Relaxed structures from a DFT study of these cases:
- C on Ga's site with added H near the interface of Al2O3 on GaN(0001)
- C on Ga's site near the interface of Al2O3 on GaN(0001)

They can include metastable forms and reference structures, such as a clean host or a free molecule. Learned potentials proposed many of the starting structures, and made any amorphous part.

A periodic cell (Al52CGa74H5N75O79, charge +2), relaxed in r2SCAN:
286
Lattice="11.4785 0 0 -0.4415 11.47 0 -0.3313 -0.3754 23.6772" pbc="T T T"
N 7.853 5.501 0.042
N 0.791 10.093 0.037
N 8.736 2.463 0.115
N 2.523 4.014 0.076
N 10.946 4.79 0.134
N 6.535 0.179 0.234
N 0.333 1.696 0.191
N 4.742 6.27 0.167
N 6.956 8.558 0.152
N 3.899 9.37 0.188
N 1.679 7.067 0.257
N 10.037 7.837 0.303
N 9.149 10.894 0.29
Ga 5.157 1.491 0.672
Ga 2.156 2.204 0.696
Ga 7.351 3.743 0.676
Ga 4.309 4.474 0.75
Ga 2.543 10.636 0.737
Ga 10.47 3.012 0.771
Ga 1.22 5.247 0.797
Ga 9.567 6.006 0.804
Ga 6.549 6.755 0.769
Ga 3.479 7.579 0.814
Ga 0.338 8.363 0.83
Ga 5.665 9.835 0.821
Ga 10.962 11.346 0.789
Ga 8.295 0.74 0.851
Ga 8.675 9.091 0.885
N 5.186 1.454 2.668
N 2.112 2.213 2.672
N 10.501 2.981 2.727
N 7.395 3.739 2.683
N 4.307 4.5 2.718
N 1.226 5.268 2.744
N 6.531 6.795 2.736
N 2.546 10.636 2.706
N 10.952 11.389 2.736
N 8.286 0.704 2.782
N 9.609 6.019 2.757
N 3.442 7.573 2.756
N 0.354 8.339 2.772
N 8.719 9.102 2.81
N 5.65 9.866 2.764
Ga 3.433 0.951 3.335
Ga 5.64 3.226 3.332
Ga 6.506 0.197 3.362
Ga 0.355 1.711 3.351
Ga 8.726 2.496 3.369
Ga 2.55 3.985 3.354
Ga 10.94 4.757 3.379
Ga 7.838 5.507 3.36
Ga 4.765 6.28 3.353
Ga 1.68 7.047 3.369
Ga 10.051 7.809 3.366
Ga 6.953 8.576 3.399
Ga 3.872 9.369 3.359
Ga 0.799 10.131 3.374
Ga 9.178 10.896 3.384
N 6.52 0.193 5.321
N 3.426 0.953 5.307
N 0.353 1.709 5.321
N 8.743 2.483 5.334
N 5.645 3.238 5.304
N 2.543 3.994 5.324
N 10.944 4.758 5.348
N 7.852 5.528 5.325
N 4.766 6.299 5.319
N 1.678 7.043 5.326
N 10.057 7.812 5.327
N 3.874 9.368 5.325
N 0.793 10.128 5.327
N 9.187 10.892 5.344
N 6.971 8.595 5.353
Ga 8.29 0.695 5.95
Ga 5.19 1.461 5.944
Ga 4.316 4.51 5.928
Ga 3.443 7.578 5.926
Ga 0.352 8.332 5.883
Ga 8.748 9.104 5.947
Ga 5.645 9.881 5.95
Ga 2.556 10.646 5.946
Ga 11.393 -0.067 5.959
Ga 2.108 2.218 5.974
Ga 10.511 2.971 5.977
Ga 7.408 3.749 5.952
Ga 1.227 5.264 5.965
Ga 9.614 6.03 5.953
Ga 6.534 6.804 5.951
N 0.363 8.327 7.833
N -0.064 -0.088 7.939
N 8.302 0.679 7.911
N 5.176 1.461 7.901
N 7.42 3.76 7.913
N 4.307 4.529 7.884
N 9.625 6.042 7.94
N 6.544 6.826 7.91
N 3.428 7.591 7.904
N 8.788 9.1 7.926
N 5.653 9.887 7.909
N 2.542 10.641 7.922
N 2.1 2.229 7.951
N 10.528 2.961 7.953
N 1.213 5.282 7.966
Ga 6.52 0.216 8.544
Ga 8.738 2.463 8.535
Ga 5.635 3.249 8.499
Ga 4.769 6.312 8.491
Ga 1.668 7.08 8.45
Ga 10.113 7.816 8.471
Ga 6.999 8.624 8.513
Ga 3.888 9.382 8.518
Ga 0.794 10.076 8.475
Ga 3.421 0.952 8.577
Ga 0.36 1.674 8.625
Ga 2.566 4.012 8.566
Ga 10.913 4.75 8.588
Ga 7.851 5.547 8.561
Ga 9.199 10.899 8.558
N 5.62 3.277 10.428
N 4.733 6.37 10.424
N 6.496 0.262 10.493
N 3.351 0.909 10.539
N 8.737 2.462 10.473
N 2.547 4.083 10.542
N 7.865 5.592 10.536
N 10.524 7.888 10.542
N 7.087 8.67 10.454
N 3.895 9.403 10.461
N 0.735 9.657 10.54
N 9.238 10.901 10.507
N 0.363 1.57 10.628
N 10.884 4.724 10.572
N 1.425 7.313 10.586
C 0.387 8.293 10.64
Ga 10.476 2.88 11.146
Ga 7.396 3.741 11.051
Ga 4.367 4.582 11.073
Ga 1.151 5.329 11.106
Ga 6.514 6.896 11.078
Ga 3.455 7.668 11.093
Ga 8.885 9.136 11.088
Ga 5.692 9.938 11.071
Ga 8.28 0.686 11.175
Ga 5.141 1.519 11.155
Ga 2.109 2.25 11.21
Ga 2.555 10.566 11.201
Ga 9.614 5.987 11.326
Ga -0.517 11.199 11.307
H 8.343 0.574 12.703
O 6.598 7.421 12.834
O 4.79 1.895 12.928
O 7.301 3.345 12.859
O 4.825 4.771 12.9
O 1.057 5.111 12.924
O 3.866 7.54 12.877
O 9.172 8.91 12.892
O 5.334 10.027 12.872
O 1.815 2.485 13.039
O 10.363 2.968 13.06
O 9.059 6.142 13.126
O -0.199 10.669 13.07
O 2.533 10.795 13.063
H 1.217 8.356 13.515
O 0.402 7.839 13.616
Al 5.594 3.273 13.743
Al 8.162 7.691 13.675
Al 0.457 3.584 13.795
Al 5.312 8.43 13.821
Al 8.698 2.884 13.879
Al 4.125 6.081 13.877
Al 4.148 10.934 13.931
Al 10.575 9.228 14.143
Al 0.883 6.247 14.334
Al 1.131 11.224 14.311
Al 2.815 2.438 14.533
O 8.619 1.315 14.737
O -0.398 5.035 14.812
O 2.611 6.087 14.767
O 6.991 8.664 14.844
Al 9.303 5.705 14.931
O 5.512 0.477 15.03
O 4.129 3.568 14.987
O 5.137 6.912 15.027
O 4.231 9.444 14.964
O 0.365 0.857 15.113
O 9.616 7.615 15.099
O 3.021 0.756 15.165
O 6.621 2.963 15.227
O 8.895 4 15.176
O 9.444 10.264 15.221
O 0.731 9.764 15.285
Al 10.114 0.537 15.373
O 1.354 3.169 15.365
Al 7.003 1.176 15.608
O 7.533 5.953 15.687
Al 7.958 9.67 15.962
Al 6.52 7.35 16.133
Al 7.422 4.211 16.299
O 0.785 6.462 16.384
Al 4.483 0.85 16.514
Al 2.523 6.495 16.483
Al 0.611 1.988 16.642
Al -0.162 5.007 16.605
O 7.25 11.117 16.573
Al 4.327 3.946 16.722
Al 4.064 9.175 16.662
O 10.302 1.477 16.839
O 2.574 8.22 16.844
Al 1.002 9.178 16.907
O 9.779 5.828 16.967
Al 9.607 7.606 17.024
O 7.968 8.293 17.085
O 6.127 1.449 17.224
O 3.782 2.362 17.285
O 5.316 8.059 17.34
O 5.898 4.52 17.366
O 3.208 5.195 17.43
O 10.808 8.85 17.435
O 0.03 3.563 17.537
O 3.95 10.763 17.458
O 8.499 3.832 17.769
Al 7.122 0.377 18.101
O 1.484 1.359 18.085
Al 9.523 2.453 18.054
O 1.559 9.87 18.494
Al 9.048 5.359 18.707
O 8.473 1.188 18.781
Al 3.32 2.332 18.998
O 9.674 7.226 18.999
Al 5.062 7.682 19.066
Al 10.259 9.297 19.115
Al 1.517 -0.009 19.216
Al 5.877 4.647 19.204
O 1.615 6.64 19.339
O 8.667 10.118 19.338
O 5.883 10.787 19.253
O -0.643 11.012 19.301
Al 0.298 3.471 19.41
O 2.128 3.665 19.37
Al 2.906 5.321 19.371
O 4.627 6.016 19.412
O 3.728 8.806 19.413
Al 4.067 10.652 19.37
O 10.553 2.194 19.506
O 10.693 4.966 19.452
O 3.38 0.614 19.605
Al 1.925 8.442 19.645
Al 9.852 0.493 19.689
O 4.808 3.273 19.67
O 7.52 5.211 19.704
Al -0.233 6.672 19.84
O 6.492 8.092 19.933
Al 7.101 9.688 19.867
O 0.099 8.499 20.083
O 1.567 -0.279 21.141
O 6.724 2.084 21.347
O 0.52 3.631 21.319
O 3.01 5.171 21.291
O 3.955 10.618 21.321
O 9.316 0.627 21.418
O 5.787 4.777 21.529
O 2.026 8.628 21.464
O 3.399 2.299 21.55
Al 5.237 2.941 21.567
O 8.95 3.86 21.582
O 10.768 6.321 21.571
O 7.232 9.76 21.636
Al 3.153 0.465 21.68
Al 7.588 5.133 21.654
O 8.01 6.921 21.729
O 4.82 7.647 21.739
O 10.014 9.263 21.744
Al 0.465 9.591 21.767
Al 8.34 2.133 21.902
Al 2.225 3.656 21.861
Al 10.591 4.52 21.933
Al 6.621 8.071 21.889
Al 4.461 5.904 21.981
Al 3.65 9.001 22.011
Al 9.613 7.531 22.156
Al 8.753 10.479 22.15
H -0.021 1.303 22.846
H 6.242 -0.223 22.889
H 1.347 6.719 22.913
N 3.089 0.52 23.651
N 5.257 2.872 23.654

A periodic cell (Al52CGa74H5N75O79, charge +2), relaxed in r2SCAN:
286
Lattice="11.4785 0 0 -0.4415 11.47 0 -0.3313 -0.3754 23.6772" pbc="T T T"
N 7.863 5.502 0.046
N 0.796 10.097 0.042
N 8.743 2.464 0.119
N 2.531 4.009 0.088
N 10.956 4.79 0.132
N 6.542 0.18 0.233
N 0.34 1.696 0.193
N 4.752 6.269 0.17
N 6.963 8.558 0.153
N 3.908 9.372 0.19
N 1.688 7.069 0.253
N 10.047 7.837 0.295
N 9.155 10.893 0.291
Ga 5.164 1.491 0.673
Ga 2.162 2.199 0.701
Ga 7.358 3.744 0.676
Ga 2.55 10.635 0.738
Ga 8.301 0.74 0.85
Ga 10.477 3.015 0.769
Ga 4.317 4.476 0.753
Ga 1.228 5.248 0.795
Ga 9.577 6.008 0.799
Ga 6.557 6.755 0.77
Ga 3.488 7.58 0.811
Ga 0.345 8.364 0.825
Ga 5.673 9.836 0.82
Ga 10.966 11.348 0.79
Ga 8.683 9.088 0.88
N 5.192 1.458 2.669
N 2.118 2.216 2.676
N 10.506 2.987 2.726
N 7.399 3.744 2.682
N 4.314 4.504 2.721
N 1.232 5.274 2.741
N 6.536 6.8 2.736
N 2.552 10.639 2.708
N 10.956 11.394 2.738
N 8.29 0.708 2.782
N 9.614 6.025 2.753
N 3.448 7.577 2.754
N 0.36 8.345 2.769
N 8.723 9.106 2.808
N 5.655 9.87 2.763
Ga 3.441 0.954 3.333
Ga 0.36 1.716 3.348
Ga 5.645 3.23 3.333
Ga 2.556 3.991 3.35
Ga 6.51 0.2 3.362
Ga 8.729 2.501 3.362
Ga 10.946 4.765 3.373
Ga 7.843 5.512 3.357
Ga 4.771 6.286 3.352
Ga 1.686 7.053 3.365
Ga 10.057 7.814 3.359
Ga 6.957 8.581 3.397
Ga 3.879 9.372 3.358
Ga 0.805 10.136 3.372
Ga 9.181 10.9 3.381
N 6.519 0.2 5.322
N 3.434 0.96 5.304
N 0.356 1.719 5.319
N 8.742 2.493 5.328
N 5.648 3.244 5.305
N 2.548 4.005 5.319
N 10.946 4.772 5.34
N 7.854 5.537 5.322
N 4.769 6.309 5.318
N 1.682 7.053 5.324
N 10.06 7.822 5.319
N 3.88 9.376 5.324
N 0.798 10.138 5.327
N 9.188 10.902 5.343
N 6.97 8.604 5.352
Ga 8.288 0.706 5.943
Ga 5.194 1.469 5.949
Ga 4.321 4.52 5.924
Ga 9.614 6.043 5.946
Ga 3.447 7.588 5.925
Ga 0.353 8.339 5.876
Ga 8.749 9.109 5.937
Ga 2.565 10.654 5.942
Ga -0.084 -0.058 5.951
Ga 2.118 2.227 5.96
Ga 10.508 2.986 5.958
Ga 7.409 3.76 5.951
Ga 1.23 5.275 5.958
Ga 6.536 6.813 5.952
Ga 5.647 9.889 5.956
N 0.361 8.339 7.826
N -0.064 -0.072 7.941
N 8.293 0.697 7.905
N 5.177 1.473 7.911
N 2.115 2.241 7.931
N 10.519 2.984 7.929
N 7.421 3.774 7.913
N 4.314 4.542 7.878
N 9.621 6.063 7.93
N 6.543 6.838 7.912
N 3.428 7.605 7.902
N 8.784 9.106 7.912
N 5.653 9.898 7.92
N 2.553 10.652 7.921
N 1.214 5.295 7.962
Ga 1.667 7.096 8.446
Ga 0.807 10.085 8.447
Ga 8.738 2.479 8.529
Ga 5.637 3.264 8.505
Ga 2.575 4.022 8.547
Ga 4.766 6.325 8.492
Ga 10.111 7.833 8.472
Ga 7.002 8.632 8.518
Ga 3.888 9.388 8.534
Ga 9.182 10.904 8.524
Ga 6.517 0.227 8.555
Ga 3.423 0.962 8.585
Ga 0.365 1.718 8.574
Ga 10.904 4.77 8.569
Ga 7.853 5.56 8.563
N 5.623 3.293 10.437
N 4.722 6.385 10.423
N 6.495 0.269 10.513
N 8.741 2.478 10.469
N 2.554 4.092 10.516
N 7.87 5.607 10.537
N 10.517 7.916 10.541
N 7.096 8.677 10.46
N 3.89 9.406 10.482
N 0.741 9.682 10.545
N 9.222 10.904 10.473
N 3.347 0.916 10.554
N 0.371 1.636 10.561
N 10.867 4.753 10.55
N 1.416 7.335 10.569
C 0.378 8.308 10.652
Ga 1.149 5.338 11.033
Ga -0.483 11.25 11.049
Ga 10.478 2.918 11.135
Ga 7.402 3.758 11.059
Ga 4.364 4.6 11.082
Ga 6.506 6.899 11.066
Ga 3.437 7.671 11.123
Ga 8.892 9.149 11.123
Ga 5.699 9.933 11.074
Ga 8.287 0.703 11.167
Ga 5.139 1.538 11.173
Ga 2.114 2.274 11.21
Ga 2.564 10.574 11.238
Ga 9.616 6.019 11.343
H 8.403 0.592 12.694
O 1.075 5.083 12.844
O 6.568 7.382 12.829
O 4.785 1.937 12.939
O 7.318 3.358 12.868
O 4.774 4.776 12.914
O 3.827 7.485 12.902
O 9.141 8.908 12.928
O 5.35 9.963 12.877
O -0.168 11.041 12.924
O 1.826 2.505 13.041
O 10.391 2.984 13.061
O 9.045 6.129 13.144
O 2.562 10.8 13.109
H -0.201 0.329 13.306
O 0.218 7.832 13.509
Al 5.599 3.306 13.749
Al 8.117 7.659 13.671
Al 0.479 3.626 13.814
Al 5.284 8.348 13.827
Al 8.719 2.877 13.889
Al 4.011 6.034 13.939
Al 4.196 10.854 13.937
Al 0.85 6.362 14.052
Al 10.561 8.94 14.282
Al 1.215 11.19 14.4
Al 2.823 2.441 14.537
O 8.634 1.301 14.749
O 2.453 6.106 14.819
O -0.306 5.157 14.852
O 6.96 8.601 14.857
O 5.498 0.462 15.019
O 4.116 3.606 15.002
Al 9.321 5.706 14.957
O 5.087 6.848 15.042
O 4.248 9.399 14.979
O 0.313 0.795 15.09
O 2.988 0.773 15.229
O 6.637 2.955 15.223
O 8.958 3.983 15.189
O 9.56 7.59 15.166
O 9.438 10.19 15.206
O 0.68 9.732 15.287
O 1.337 3.127 15.369
Al 10.063 0.451 15.46
Al 7 1.159 15.595
O 7.508 5.91 15.646
Al 7.946 9.601 15.966
Al 6.485 7.287 16.142
Al 7.445 4.192 16.305
Al 4.486 0.835 16.527
Al 0.594 1.956 16.635
Al 2.407 6.47 16.551
O 7.291 11.094 16.557
Al 4.335 3.96 16.742
Al -0.18 5.025 16.66
Al 4.047 9.139 16.674
O 2.55 8.211 16.83
O 10.314 1.385 16.895
O 0.724 6.459 16.895
Al 0.964 9.123 16.92
O 9.706 5.791 16.966
Al 9.576 7.571 17.113
O 7.925 8.245 17.116
O 6.143 1.413 17.21
O 3.812 2.362 17.294
O 5.295 8.021 17.348
O 5.916 4.516 17.376
O 3.226 5.2 17.448
O 10.745 8.879 17.439
O -0.048 3.509 17.522
O 3.952 10.74 17.455
O 8.49 3.791 17.784
Al 7.156 0.358 18.091
O 1.487 1.337 18.062
Al 9.565 2.449 18.059
O 1.544 9.847 18.493
Al 9.05 5.321 18.719
O 8.485 1.187 18.788
Al 3.344 2.328 19.004
O 9.677 7.188 19.006
Al 5.062 7.667 19.077
Al 10.274 9.318 19.133
Al 1.528 -0.018 19.208
Al 5.892 4.636 19.213
O 5.898 10.775 19.239
O 8.673 10.114 19.343
O -0.633 11.017 19.332
Al 0.31 3.452 19.412
O 2.133 3.65 19.353
O 10.711 4.944 19.445
Al 2.922 5.307 19.393
O 4.645 6.001 19.44
O 3.733 8.804 19.42
Al 4.082 10.644 19.367
O 10.565 2.183 19.535
O 1.668 6.63 19.458
O 3.388 0.604 19.594
Al 9.857 0.495 19.702
O 4.822 3.264 19.68
O 7.532 5.195 19.717
Al 1.932 8.433 19.665
Al -0.201 6.651 19.822
O 6.494 8.084 19.938
Al 7.108 9.676 19.867
O 0.101 8.483 20.077
O 1.58 -0.276 21.143
O 0.537 3.622 21.324
O 3.04 5.129 21.308
O 3.972 10.619 21.321
O 9.318 0.623 21.429
O 6.729 2.073 21.359
O 5.805 4.767 21.541
O 2.029 8.649 21.479
O 3.408 2.285 21.551
Al 5.246 2.937 21.576
O 8.961 3.854 21.588
O 10.775 6.309 21.559
O 7.238 9.753 21.636
Al 3.164 0.458 21.682
Al 7.601 5.129 21.661
O 8.019 6.918 21.731
O 4.823 7.642 21.745
O 10.025 9.264 21.741
Al 0.471 9.6 21.773
Al 8.346 2.129 21.905
Al 2.235 3.638 21.878
Al 10.605 4.514 21.929
Al 6.627 8.065 21.89
Al 4.476 5.894 21.982
Al 3.659 9.003 22.012
Al 9.627 7.524 22.143
Al 8.757 10.473 22.151
H -0.013 1.303 22.848
H 6.247 -0.22 22.888
H 1.355 6.721 22.91
N 3.097 0.518 23.656
N 5.263 2.871 23.659

A periodic cell (Al52CGa74H5N75O79, charge +2), relaxed in r2SCAN:
286
Lattice="11.4785 0 0 -0.4415 11.47 0 -0.3313 -0.3754 23.6772" pbc="T T T"
N 7.862 5.503 0.044
N 0.796 10.098 0.046
N 8.74 2.465 0.115
N 2.528 4.011 0.087
N 10.954 4.791 0.136
N 6.541 0.18 0.238
N 0.338 1.697 0.195
N 4.752 6.27 0.172
N 6.965 8.56 0.154
N 3.909 9.373 0.192
N 1.686 7.067 0.256
N 10.047 7.838 0.294
N 9.156 10.896 0.29
Ga 5.163 1.493 0.674
Ga 2.161 2.2 0.702
Ga 7.356 3.744 0.674
Ga 2.551 10.636 0.739
Ga 10.474 3.013 0.77
Ga 4.316 4.474 0.751
Ga 1.227 5.247 0.8
Ga 9.574 6.009 0.801
Ga 6.558 6.756 0.77
Ga 3.487 7.58 0.811
Ga 0.345 8.364 0.827
Ga 5.673 9.835 0.824
Ga 10.966 11.348 0.794
Ga 8.3 0.74 0.85
Ga 8.684 9.09 0.88
N 5.187 1.451 2.672
N 2.113 2.208 2.678
N 10.501 2.978 2.728
N 7.396 3.735 2.684
N 4.309 4.496 2.721
N 1.228 5.265 2.747
N 6.532 6.793 2.738
N 2.547 10.633 2.709
N 10.952 11.386 2.742
N 8.287 0.701 2.784
N 9.61 6.017 2.757
N 3.443 7.57 2.754
N 0.355 8.336 2.772
N 8.721 9.099 2.809
N 5.651 9.863 2.768
Ga 3.435 0.947 3.337
Ga 5.642 3.222 3.334
Ga 4.765 6.277 3.35
Ga 6.507 0.194 3.363
Ga 0.355 1.708 3.352
Ga 8.726 2.493 3.369
Ga 2.551 3.98 3.355
Ga 10.941 4.753 3.378
Ga 7.838 5.502 3.357
Ga 1.681 7.044 3.367
Ga 10.052 7.806 3.364
Ga 6.955 8.573 3.399
Ga 3.872 9.365 3.358
Ga 0.8 10.128 3.374
Ga 9.178 10.893 3.385
N 6.514 0.188 5.324
N 3.423 0.946 5.311
N 0.348 1.703 5.322
N 8.738 2.476 5.337
N 5.643 3.231 5.308
N 2.54 3.986 5.326
N 10.939 4.749 5.348
N 7.846 5.518 5.324
N 4.759 6.292 5.316
N 1.673 7.036 5.326
N 10.051 7.806 5.328
N 3.868 9.361 5.325
N 0.789 10.123 5.328
N 9.182 10.886 5.349
N 6.964 8.588 5.356
Ga 5.185 1.455 5.948
Ga 4.313 4.503 5.926
Ga 9.606 6.02 5.945
Ga 6.526 6.793 5.946
Ga 3.438 7.571 5.925
Ga 0.347 8.326 5.879
Ga 8.741 9.096 5.946
Ga 5.636 9.876 5.948
Ga 2.551 10.639 5.949
Ga 11.39 -0.073 5.958
Ga 8.283 0.69 5.951
Ga 2.104 2.208 5.974
Ga 10.505 2.962 5.978
Ga 7.404 3.74 5.958
Ga 1.223 5.257 5.962
N 0.351 8.32 7.83
N -0.07 -0.095 7.939
N 8.288 0.672 7.915
N 5.167 1.454 7.907
N 2.092 2.214 7.95
N 7.416 3.748 7.925
N 4.303 4.519 7.881
N 9.61 6.028 7.931
N 6.528 6.809 7.905
N 3.416 7.581 7.902
N 8.772 9.089 7.934
N 5.634 9.881 7.909
N 2.531 10.631 7.928
N 10.518 2.944 7.955
N 1.203 5.271 7.965
Ga 1.655 7.073 8.446
Ga 6.505 0.206 8.548
Ga 8.733 2.451 8.549
Ga 5.626 3.242 8.508
Ga 4.752 6.302 8.496
Ga 10.105 7.797 8.45
Ga 6.969 8.606 8.493
Ga 3.87 9.368 8.525
Ga 0.783 10.066 8.479
Ga 9.194 10.899 8.542
Ga 3.414 0.942 8.584
Ga 0.355 1.665 8.633
Ga 2.563 3.996 8.552
Ga 10.898 4.736 8.575
Ga 7.839 5.539 8.565
N 5.614 3.275 10.44
N 4.707 6.363 10.428
N 7.049 8.644 10.435
N 6.48 0.248 10.5
N 3.346 0.898 10.546
N 8.736 2.437 10.499
N 2.544 4.062 10.519
N 7.856 5.589 10.54
N 3.869 9.382 10.47
N 9.234 10.882 10.498
N 0.355 1.557 10.64
N 10.859 4.716 10.556
N 1.39 7.303 10.566
N 10.479 7.873 10.552
N 0.708 9.641 10.551
C 0.365 8.285 10.66
Ga 8.864 9.089 10.933
Ga 1.14 5.307 11.033
Ga 7.395 3.735 11.051
Ga 4.35 4.578 11.088
Ga 6.486 6.874 11.093
Ga 3.419 7.652 11.119
Ga 5.662 9.923 11.075
Ga 8.268 0.656 11.171
Ga 5.129 1.518 11.17
Ga 2.105 2.24 11.219
Ga 10.481 2.878 11.166
Ga 2.541 10.551 11.218
Ga 9.612 5.998 11.323
Ga -0.52 11.18 11.322
H 8.334 0.435 12.7
O 1.101 5.081 12.846
O 6.552 7.4 12.849
O 4.795 1.927 12.942
O 7.323 3.368 12.862
O 4.787 4.788 12.915
O 3.819 7.5 12.898
O 8.945 9.017 12.871
O 5.31 10.005 12.875
O 1.844 2.496 13.047
O 10.4 3.023 13.079
O 9.071 6.2 13.12
O -0.225 10.67 13.087
O 2.536 10.829 13.06
H 8.609 9.878 13.181
O 0.21 7.826 13.48
Al 5.611 3.306 13.748
Al 0.512 3.623 13.82
Al 8.078 7.615 13.759
Al 5.249 8.405 13.829
Al 8.726 2.925 13.892
Al 4.029 6.056 13.939
Al 0.872 6.375 14.037
Al 4.141 10.944 13.952
Al 10.779 9.139 14.229
Al 1.152 11.198 14.307
Al 2.855 2.428 14.533
O 8.663 1.335 14.711
O 2.468 6.13 14.82
O -0.275 5.182 14.856
Al 9.383 5.76 14.943
O 6.957 8.667 14.86
O 5.563 0.478 15.016
O 4.147 3.607 14.992
O 4.215 9.453 14.972
O 0.403 0.835 15.119
O 5.08 6.902 15.05
O 9.564 7.661 15.12
O 9.434 10.244 15.125
O 3.076 0.74 15.156
O 6.676 2.985 15.216
O 8.969 4.051 15.167
O 0.744 9.748 15.32
Al 10.144 0.512 15.352
O 1.388 3.151 15.374
Al 7.048 1.186 15.597
O 7.52 5.987 15.581
Al 7.982 9.645 15.971
Al 6.484 7.343 16.145
Al 7.466 4.25 16.276
Al 4.532 0.848 16.511
Al 0.624 1.976 16.633
Al 2.425 6.488 16.553
O 7.312 11.124 16.563
Al 4.354 3.972 16.732
Al -0.161 5.056 16.667
Al 4.053 9.174 16.668
O 10.325 1.42 16.839
O 9.718 5.834 16.935
O 0.741 6.491 16.907
O 2.575 8.222 16.857
Al 0.992 9.135 16.943
Al 9.596 7.613 17.076
O 7.943 8.28 17.108
O 6.17 1.448 17.208
O 3.824 2.368 17.263
O 5.936 4.559 17.351
O 3.24 5.207 17.44
O 5.309 8.067 17.353
O 10.755 8.921 17.429
O -0.029 3.532 17.509
O 3.973 10.768 17.462
O 8.513 3.827 17.754
Al 9.581 2.468 18.025
Al 7.169 0.384 18.092
O 1.522 1.377 18.087
O 1.562 9.867 18.507
Al 9.058 5.353 18.704
O 8.504 1.214 18.775
Al 3.305 2.328 18.959
O 9.69 7.215 18.987
Al 5.069 7.691 19.077
Al 10.279 9.334 19.128
Al 1.539 -0.003 19.221
Al 5.895 4.653 19.197
O 5.911 10.805 19.246
O 2.132 3.672 19.347
O 8.682 10.136 19.349
O -0.624 11.038 19.321
Al 0.313 3.478 19.403
O 10.719 4.971 19.417
Al 2.937 5.316 19.391
O 4.654 6.022 19.429
O 3.746 8.826 19.436
Al 4.095 10.667 19.372
O 10.579 2.203 19.51
O 1.683 6.645 19.463
O 3.396 0.62 19.604
Al 9.867 0.519 19.694
O 4.805 3.287 19.652
O 7.538 5.207 19.704
Al 1.947 8.447 19.672
Al -0.192 6.67 19.814
O 6.503 8.103 19.938
Al 7.116 9.697 19.87
O 0.109 8.5 20.073
O 1.583 -0.265 21.149
O 6.729 2.092 21.343
O 0.537 3.642 21.318
O 3.049 5.138 21.307
O 3.98 10.634 21.331
O 9.325 0.638 21.423
O 5.807 4.775 21.532
O 2.034 8.66 21.485
O 3.413 2.299 21.559
Al 5.24 2.948 21.554
O 8.966 3.863 21.583
O 10.776 6.316 21.551
O 7.244 9.765 21.64
Al 3.17 0.471 21.684
Al 7.603 5.136 21.652
O 8.021 6.925 21.728
O 4.83 7.65 21.746
O 10.03 9.271 21.741
Al 0.476 9.608 21.776
Al 8.344 2.139 21.9
Al 2.237 3.648 21.876
Al 10.607 4.524 21.936
Al 6.633 8.075 21.889
Al 4.482 5.902 21.984
Al 3.666 9.014 22.013
Al 9.63 7.531 22.142
Al 8.765 10.486 22.148
H 6.245 -0.223 22.893
H -0.015 1.302 22.851
H 1.352 6.717 22.912
N 3.096 0.521 23.658
N 5.264 2.872 23.657
